First-principles data

Compound & Case & Functional & Remark & Reactive adsorption energy relative to the gas-phase molecule (negative = exothermic) [eV] \\
\hline
SiH$_{3}$(NiPr$_{2}$)/a-SiO$_{2}$ (dried surface, strained exposed Si, 1.4 free OH nm⁻²) & coverage 0.69 per nm², reacted: split into SiC6H16N (on O) and H (on Si), 1 Si-H bond opened & rev-vdW-DF2//r²SCAN+rVV10 & the same calculation in r2SCAN+rVV10 missed its lab check; one small patch, and a learned potential made the glass; the surface is metastable, as it has a lower form; other products may be lower & -3.05 \\